Simulation summary

La3PI3 (I4_132)
functional: r2SCAN+rVV10
shortest La–P bond length: 2.91 Å
shortest La–I bond length: 3.28 Å

La6PdSn2 (P-62m)
functional: r2SCAN meta-GGA
shortest La–Pd bond length: 3.07 Å
shortest La–Sn bond length: 3.37 Å

Zr3C2Bi (P6_3/mmc)
functional: r2SCAN meta-GGA
shortest Zr–C bond length: 2.28 Å
shortest Zr–Bi bond length: 3.15 Å

ScHf2Co3 (P4/mmm)
functional: r2SCAN meta-GGA
shortest Hf–Co bond length: 2.68 Å
shortest Sc–Co bond length: 2.79 Å

C6H6CuN8O4 (P2_1/c)
functional: r2SCAN+rVV10
shortest C–H bond length: 1.09 Å
shortest C–O bond length: 1.23 Å
smallest nitrogen–nitrogen separation d_min: 1.29 Å
shortest C–N bond length: 1.32 Å
shortest Cu–O bond length: 1.94 Å

La3SbO7 (Cmcm)
functional: r2SCAN meta-GGA
shortest Sb–O bond length: 1.99 Å
shortest La–O bond length: 2.34 Å

Li2AgBiI6 (R3)
functional: r2SCAN+rVV10
shortest Li–I bond length: 2.92 Å
shortest Ag–I bond length: 2.94 Å
shortest Bi–I bond length: 3.08 Å

Ti3Ni3PdAs4 (Pm)
functional: r2SCAN meta-GGA
shortest Ni–As bond length: 2.31 Å
shortest Pd–As bond length: 2.45 Å
shortest Ti–As bond length: 2.51 Å